DFT results

crystal; space group; system; lab value; theory; result
Ti2Cr2GaC3; P63/mmc; -; -; DFT-r2SCAN; "ρ 5.74 g/cm³; energy above the lowest-energy combination of other phases -35 meV/atom; energy of cohesion 5.83 eV/atom; DOS at the Fermi level 0.32 per eV per atom"
CrIr2O7; C2221; -; -; r2SCAN+rVV10; "ρ 8.94 g/cm³; energy above the lowest-energy combination of other phases 49 meV/atom; energy of cohesion 5.12 eV/atom; DOS at the Fermi level 0.38 per eV per atom"
Ti2MnNiGeSi; Pmn21, #31; -; -; r2SCAN+rVV10; "ρ 6.21 g/cm³; energy above the lowest-energy combination of other phases 60 meV/atom; energy of cohesion 5.20 eV/atom; DOS at the Fermi level 0.47 per eV per atom"
VSCl; I41md; -; -; r2SCAN+rVV10; "ρ 3.15 g/cm³; energy above the lowest-energy combination of other phases 176 meV/atom; energy of cohesion 4.38 eV/atom"
Ru3Rh; P63/mmc, #194; -; -; DFT-PBEsol; "ρ 12.58 g/cm³; DOS at the Fermi level 0.86 per eV per atom"
ScAl4Bi4; Pm; -; -; r2SCAN+rVV10; "ρ 7.15 g/cm³; energy above the lowest-energy combination of other phases 64 meV/atom; energy of cohesion 3.42 eV/atom; DOS at the Fermi level 0.29 per eV per atom"
AgNiPS4; C2, #5; -; -; r2SCAN+rVV10; "ρ 3.67 g/cm³; energy above the lowest-energy combination of other phases 72 meV/atom; energy of cohesion 3.71 eV/atom"
NbCr2P2; P-3, #147; -; -; DFT-r2SCAN; "ρ 5.17 g/cm³; energy above the lowest-energy combination of other phases 442 meV/atom; energy of cohesion 4.28 eV/atom; DOS at the Fermi level 0.17 per eV per atom"
ordered MoOBr0.5Cl2.5; Cm, #8; -; -; r2SCAN+U+rVV10; "ρ 3.49 g/cm³; energy above the lowest-energy combination of other phases 20 meV/atom"
Sc2SiTe5; P-1, #2; spin polarization neglected; -; r2SCAN+rVV10; "ρ 5.15 g/cm³; energy of cohesion 4.15 eV/atom"
ScWP2; P-1, #2; -; -; r2SCAN+rVV10; "ρ 7.22 g/cm³; energy above the lowest-energy combination of other phases 154 meV/atom; energy of cohesion 5.85 eV/atom; DOS at the Fermi level 0.14 per eV per atom"
DyV8O12; I41/amd, #141; -; -; r2SCAN+U; "ρ 5.35 g/cm³; energy above the lowest-energy combination of other phases 37 meV/atom"
CoRu; P63/mmc; -; -; DFT-r2SCAN; "ρ 10.69 g/cm³; energy above the lowest-energy combination of other phases 234 meV/atom; energy of cohesion 5.28 eV/atom; DOS at the Fermi level 1.01 per eV per atom"
ThCr2Si2-type SrCo2Si2; I4/mmm, #139; -; -; DFT-r2SCAN; "ρ 5.26 g/cm³; energy above the lowest-energy combination of other phases -10 meV/atom; energy of cohesion 4.57 eV/atom; DOS at the Fermi level 0.32 per eV per atom"
FeNiAs2; P21/m, #11; -; -; DFT-r2SCAN; "ρ 7.73 g/cm³; energy above the lowest-energy combination of other phases 38 meV/atom; energy of cohesion 3.94 eV/atom; DOS at the Fermi level 0.46 per eV per atom"
GeS2; I-42d, #122; -; "GeS2 (orthorhombic, Fdd2): density = 3.01 g/cm³; GeS2 (phase not stated): cohesive energy = 3.63 eV per atom (heats of formation)"; DFT-r2SCAN; "ρ 3.13 g/cm³; energy above the lowest-energy combination of other phases 7 meV/atom; energy of cohesion 3.66 eV/atom"
NiBe2; P63/mmc, #194; -; -; DFT-r2SCAN; "ρ 5.14 g/cm³; energy above the lowest-energy combination of other phases 32 meV/atom; energy of cohesion 4.40 eV/atom; DOS at the Fermi level 0.34 per eV per atom"
YSn2TaN4; P3m1, #156; -; -; r2SCAN+rVV10; "ρ 7.62 g/cm³; energy above the lowest-energy combination of other phases 182 meV/atom; energy of cohesion 5.65 eV/atom; DOS at the Fermi level 0.26 per eV per atom"
V3In2Sn5; P-1, #2; -; -; DFT-r2SCAN; "ρ 7.33 g/cm³; energy above the lowest-energy combination of other phases 58 meV/atom; energy of cohesion 3.54 eV/atom; DOS at the Fermi level 0.37 per eV per atom"
CoHfSnO6; P21212; -; -; r2SCAN+U+rVV10; "ρ 7.58 g/cm³; energy above the lowest-energy combination of other phases 89 meV/atom"
Sr3LaMo3O12; P-1, #2; -; -; r2SCAN+U; "ρ 5.92 g/cm³; energy above the lowest-energy combination of other phases 29 meV/atom"
CuCo2Se3; R3m, #160; spin polarization neglected; -; r2SCAN+rVV10; "ρ 7.21 g/cm³; energy of cohesion 3.85 eV/atom; DOS at the Fermi level 0.442 per eV per atom"
FePd6Sn; Fm-3m, #225; -; -; DFT-r2SCAN; "ρ 11.07 g/cm³; energy above the lowest-energy combination of other phases 24 meV/atom; energy of cohesion 4.37 eV/atom; DOS at the Fermi level 0.53 per eV per atom"
ZrCoPd2; P63/mcm, #193; -; -; DFT-r2SCAN; "ρ 9.98 g/cm³; energy above the lowest-energy combination of other phases 97 meV/atom; energy of cohesion 5.19 eV/atom; DOS at the Fermi level 0.58 per eV per atom"